DFT results

- Al4SnO8 in C2/m: PBE0@PBE theoretical widest gap near the Fermi level 6.136 eV, theoretical gap between filled and empty levels 6.136 eV
- theta-aluminum(III) oxide(100) surface, slab thickness = 22.9 Å: HSE06@PBE theoretical band gap 6.15 eV [measured: bulk Al2O3 (θ, C2/m): band gap 7.4 eV]
- AlGa2P3(100) surface in I-4m2, slab thickness = 3.9 Å: PET-OMAD-S (machine-learned potential) surface energy 0.76 J/m²
- HfSSe, two-dimensional crystal: DFT (PBEsol) electron affinity 5.08 eV